First-principles data

According to hybrid DFT (HSE06), wurtzite MgTe (space group P6₃mc, #186) ((0001) in-plane biaxial strain of +0.75%) (remark: without LO-TO splitting) has a maximum zone-center phonon frequency (no LO-TO splitting) of 260 cm-1.
At the DFT (r2SCAN) level, tetragonal ordered In₂.₅Ga₀.₅S₄ (space group I4̄, #82) (+2% strain applied along the [110] axis) (remark: without LO-TO splitting) shows a maximum zone-center phonon frequency (no LO-TO splitting) of 322 cm-1.
According to r2SCAN+D3(BJ), orthorhombic RbAgH₂Br₄ (space group I222, #23) (remark: without LO-TO splitting) has a maximum zone-center phonon frequency (no LO-TO splitting) of 841 cm-1.
According to DFT (r2SCAN), Ti2MnFeRu4 (space group I4/mmm) (remark: without LO-TO splitting) has a maximum zone-center phonon frequency (no LO-TO splitting) of 294 cm-1.
At the DFT-PBEsol level, rhombohedral Cu₄SnSb (space group R3̄m, #166) (remark: without LO-TO splitting) shows a maximum zone-center phonon frequency (no LO-TO splitting) of 234 cm-1.
At the PET-OMAD-S (machine-learned potential) level, tetragonal Lu₁₀CuAu (space group I4/mmm, #139) (+1.2% strain applied along the [001] axis) (remark: without LO-TO splitting) shows a maximum zone-center phonon frequency (no LO-TO splitting) of 112 cm-1.
At the DFT (r2SCAN) level, monoclinic NaICl₂ (space group C2/c, #15) ((001) in-plane biaxial strain of -1%) (remark: without LO-TO splitting) shows a maximum zone-center phonon frequency (no LO-TO splitting) of 264 cm-1.
According to PET-MAD-S 1.6+D3(BJ) (machine-learned potential), triclinic SbClBr₂ (space group P1, #1) (remark: without LO-TO splitting) has a maximum zone-center phonon frequency (no LO-TO splitting) of 311 cm-1.
At the hybrid DFT (HSE06) level, tetragonal Y₂PtZn (space group P4/mmm, #123) (remark: without LO-TO splitting) shows a maximum zone-center phonon frequency (no LO-TO splitting) of 180 cm-1.
At the DFT-PBEsol level, orthorhombic CsSnH (space group Ama2, #40) (shear strain of +2.25% between the [010] and [100] directions) (remark: without LO-TO splitting) shows a maximum zone-center phonon frequency (no LO-TO splitting) of 1522 cm-1.
At the SevenNet-l3i5 (machine-learned potential) level, Li2SrPbSb2 (space group P-3m1) (remark: without LO-TO splitting) shows a maximum zone-center phonon frequency (no LO-TO splitting) of 268 cm-1.
At the DFT (r2SCAN) level, rhombohedral PtSe (space group R3m, #160) (remark: without LO-TO splitting) shows a maximum zone-center phonon frequency (no LO-TO splitting) of 236 cm-1.